Computed values

r2SCAN ΔSCF on r2SCAN+rVV10 geometries predicts that a surface Hf atom (bonded to 5 O and N, and to O of the adsorbate; 1.1 Å below the adsorbate-free surface's top heavy atom) beside intact adsorbed O3 on aminated m-HfO2(001) with 3.8 bridging NH2/nm² and 3.8 bridging OH/nm² (surface coverage 0.95 nm⁻²) (remark: its lab check passed, but had no case like this; the surface is metastable, as it has a lower form; its calibration, in a metal, may not carry over; at best metastable, as a reacted form is lower; a bond of the surface opens; less sure for a transition metal in a compound) has a Hf 4f7/2 BE (vs. E_vac of the adsorbate-free surface, one-point calibration to experiment) of 20.56 eV.